First-principles data

compound, symmetry, system, functional, remark, formation enthalpy [eV per atom]
Pb₂ZnSnSe₂S₂, "Pm, no. 6", -, r2SCAN meta-GGA, doubtful: it includes the strain energy of another functional's geometry, -0.5
LuNbCo₄, "F-43m, no. 216", -, HSE06 hybrid DFT, doubtful: it includes the strain energy of another functional's geometry, 0.4
Mg₂MnWO₆, "P2₁/c, no. 14", -, GGA-PBEsol, -, -2.3
TiPd₆Bi, "P4/mmm, no. 123", -, HSE06 hybrid DFT, doubtful: it includes the strain energy of another functional's geometry, -0.6
Sr₂Au₃ZnGa₄, "P-4m2, no. 115", -, GGA-PBEsol, -, -0.6
Sr2NiO4, I4/mmm, spins ferromagnetic, GGA-PBEsol, -, -2.0
CsKOsO4, I-4, -, GGA-PBEsol, -, -1.4
MgGaF₅, "C2/c, no. 15", -, DFT-LDA, doubtful: it includes the strain energy of another functional's geometry, -3.2
Co2PdSe4, P-1, P-1 order, GGA-PBEsol, -, -0.3
BeZn₂SeTe₂, "Imm2, no. 44", -, SevenNet-0+D3(BJ) (machine-learned potential), -, -0.4
TiNiAgAl, "F-43m, no. 216", -, GGA-PBEsol, -, -0.2
BaPdZn3, Pm-3m, -, HSE06 hybrid DFT, -, -0.4
Zr₂Si₃C₂Ge₃, "R3m, no. 160", -, r2SCAN meta-GGA, -, 0.2
Ti₄Ge₂SnPb, "P2/m, no. 10", -, r2SCAN meta-GGA, -, -0.3
Na₂US₃, "C2/m, no. 12", -, r2SCAN meta-GGA, -, -1.7
Sc₃Hf₂N₄, "R-3m, no. 166", -, AM05, doubtful: it includes the strain energy of another functional's geometry, -2.0
AuCu₅P, "P4/mmm, no. 123", -, GGA-PBEsol, -, 0.0
MgNi₂B₂, "I4/mmm, no. 139", -, MACE-MPA-0 (machine-learned potential), -, -0.3
FrK₂AgAu₂Bi₂, "C2/m, no. 12", -, PET-MAD-S 1.6+D3(BJ) (machine-learned potential), -, -0.4
Al₄AsSb₃, "I-42m, no. 121", -, HSE06 hybrid DFT, -, -0.4
Sr2CaZr3O9, Pm, -, DFT-LDA, doubtful: it includes the strain energy of another functional's geometry, -3.9
C₁₄H₄Se₁₂, "P-1, no. 2", -, r2SCAN+D3(BJ), -, 0.5
K4Sn4As2SbP, Cm, -, PET-OMat-S (machine-learned potential), -, -0.4
Ca₂SnO₄ (calcium orthostannate), "I4/mmm, no. 139", -, r2SCAN meta-GGA, -, -2.6
A15 niobium-germanium, "Pm-3n, no. 223", -, PET-OMat-S (machine-learned potential), -, -0.3
Mn₇In₂O₆, "C2/m, no. 12", -, optPBE-vdW, doubtful: it includes the strain energy of another functional's geometry, -1.1
Ca3PdGa3Sn2, P-62m, -, mBEEF, doubtful: it includes the strain energy of another functional's geometry, -0.6
Pt₆Cu₂Zn, "Fmmm, no. 69", -, PET-OMat-S (machine-learned potential), -, -0.2
AgMnS2, R3m, -, SCAN, doubtful: it includes the strain energy of another functional's geometry, -0.5
Sc₂S₂Te, "Immm, no. 71", -, r2SCAN meta-GGA, -, -2.0
Mo6SnPb, Pm-3, -, r2SCAN+rVV10, doubtful: it includes the strain energy of another functional's geometry, 0.2
Ni₂Ag₄Cu₃Sn₃, "P3m1, no. 156", -, DFT-LDA, doubtful: it includes the strain energy of another functional's geometry, 0.1